At the HSE06+D3 level, PSF3 in Pmn21 shows a cell parameter a of 6.825 Å, a lattice constant b of 5.991 Å, a lattice parameter c of 4.855 Å, a calculated density of 2.008 g/cm^3, a mean distance to the closest neighbouring atom of 1.602 Å and a minimum first-shell distance around S of 1.859 Å.

According to DFT (PBEsol), La3Ag2NiSn3 in P-62m has a bulk modulus K of 75 GPa.

At the DFT (r2SCAN) level, Mn2Fe3Co3 in R-3m shows a magnetic moment per atom of 2.6 μ_B/atom.

According to MACE-MPA-0 (machine-learned potential), monoclinic Au₆Sn₅ in C2/m has a Voigt–Reuss–Hill shear modulus of 7.08 GPa, a VRH-averaged elastic modulus E of 20.36 GPa, an isotropic Poisson ratio (VRH) of 0.438, a vL (polycrystal) of 2.344 km/s, an aggregate shear-wave velocity VS of 0.778 km/s and a Debye temperature (elastic) of 92.78 K.

At the HISS level, orthorhombic MgPt₂ in Pnma shows an average volume per atom of 15 Å3/atom.

According to DFT (PBEsol), trigonal NbMn₈Fe₃ in P3m1 (lattice fixed to that of NbMn₈Ru₃) (remark: doubtful) has a computed Eg of 0.0 eV.

At the DFT (LDA) level, Hf3ZrO8 in I-42m (+2% biaxial strain in the (001) plane, other dimensions held) (remark: doubtful) shows an orientationally averaged effective hole mass (harmonic average) of 1.412 m0.

According to DFT (PBEsol), Ruddlesden-Popper Sr₂TiO₄ (+3% strain applied along the [110] axis) has a mean strain normal to the load axis of -0.699 %.